The V_Zr–H_i complex in zircon (ZrSiO4) (charge -1) was studied in r²SCAN (remark: such values missed their lab check), where its initial-state O 1s core-level binding energy shift relative to the pristine crystal for an atom 3.6 Å from the defect center equals -0.24 eV, its initial-state Si 2p core-level binding energy shift relative to the pristine crystal for an atom 3.6 Å from the defect center equals -0.79 eV and its initial-state O 1s core-level binding energy shift relative to the pristine crystal for an atom 3.7 Å from the defect center equals -0.10 eV.
Within r²SCAN, C on O's site next to Sc on Hf's site in monoclinic HfO2 in P21/c (charge +3, on the O site with 3 Hf at 2.04 to 2.14 Å) (remark: such values missed their lab check) is found to have an initial-state O 1s core-level binding energy shift relative to the pristine crystal for an atom 4.0 Å from the defect center of 1.04 eV.
The Ta_Hf–V_O complex in ordered Hf0.5Zr0.5O2 in Pc (polar orthorhombic phase, Hf and Zr in alternate (001) planes, charge -1, on the O site with 2 Hf at 2.12 to 2.24 Å and 2 Zr at 2.15 to 2.26 Å) was studied in r²SCAN (remark: such values missed their lab check), where its O 1s BE(defective) − BE(pristine), initial state only, single atom, 2nd highest value of 3 kinds of site at 3.2 Å from the defect centre equals -0.24 eV, its initial-state O 1s core-level binding-energy shift relative to the perfect crystal (single atom 3.2 Å from the defect center, highest value among 3 inequivalent sites at that distance) equals -0.04 eV, its initial-state O 1s core-level binding energy shift relative to the pristine crystal for an atom 3.5 Å from the defect center equals -0.13 eV, its initial-state O 1s core-level binding energy shift relative to the pristine crystal for an atom 3.6 Å from the defect center equals -0.07 eV, its initial-state O 1s core-level binding energy shift relative to the pristine crystal for an atom 3.7 Å from the defect center equals -0.21 eV and its initial-state O 1s core-level binding energy shift relative to the pristine crystal for an atom 3.9 Å from the defect center equals -0.10 eV.
Within r²SCAN, the Ge_Y–N_O complex in cubic Y2O3 in Ia-3 (charge -2, on the Y site with 6 O at 2.28 Å) (remark: such values missed their lab check) is found to have an initial-state O 1s core-level binding-energy shift relative to the perfect crystal, averaged over 2 atoms 3.7 Å from the defect center of -0.49 eV, an initial-state O 1s core-level binding energy shift relative to the pristine crystal for an atom 3.8 Å from the defect center of -0.48 eV and an initial-state O 1s core-level binding energy shift relative to the pristine crystal for an atom 4.0 Å from the defect center of -1.22 eV.